ZrAg$_2$Sr$_2$Se$_4$S (#8) / SevenNet-0 (machine-learned potential) / volume 25.4 Å³ per atom